Pd₄Ca₂SiGeAs₂ (Amm2, orthorhombic) / vdW-DF-cx / density of states within about 0.2 eV of the Fermi level: 0.440 states/eV per atom
cubic perovskite NbBaO₃ (Pm3̄m, cubic), external pressure of 10 GPa / PBEsol+DMFT / largest lasting moment of a d shell in the paramagnet: 0.163 μB / largest instantaneous moment of a d shell: 1.481 μB / mass enhancement of the quasiparticles: 1.208
CoB (cobalt monoboride) (Pnma, orthorhombic), biaxial ε_∥ = +3%, (010) plane / TM / calculated band gap: 0.00 eV [observed: unstrained CoB (Pnma): band gap = 0 eV (a metal, no gap)]
indium gallium aluminum phosphide In₂Ga₄AlP₇ (Imm2, orthorhombic), ε_[100] = +2%, uniaxial / HISS / calculated band gap: 2.13 eV
lithium scandium niobium oxide LiSc₂NbO₆ (R3, rhombohedral), (0001) in-plane biaxial strain of +4.5%, no out-of-plane cell relaxation / r2SCAN / energy relative to the unstrained cell: 47.13 meV/atom / mean in-plane stress, positive in tension: 13.32 GPa
LiSr2AgSb2 (P-6m2) / PBEsol / elastic Debye temperature: 259.6 K
Ta4NiAl (I422) / EAM (force field) / volume: 16.7 Å³/atom
intermetallic Y₂CuAl (P4/mmm, tetragonal) / PET-OMAD-S (machine-learned potential) (remark: without LO-TO splitting) / highest zone-center phonon: 241 cm-1
GaBNAs (Amm2, orthorhombic) / r2SCAN+D3(BJ) / formation energy: -0.35 eV/atom
Mo₂ZrSiC₄ (P3m1, trigonal) / SevenNet-l3i5 (machine-learned potential) (remark: doubtful: it relaxed to a cell whose proportions differ from the given one's by over 8%) / formation energy: 0.18 eV/atom
PbGeTe₄ (I422, tetragonal), biaxial ε_∥ = +0.5%, (001) plane / HSE06 / lowest optical phonon at the zone centre (negative if imaginary): -109.3 cm⁻¹
intermetallic Mg₇Sn (P6̄m2, hexagonal) / BEEF-vdW (remark: doubtful: the k-mesh, or the interpolation on it, may be too coarse) / density of states within about 0.2 eV of the Fermi level: 0.458 states/eV per atom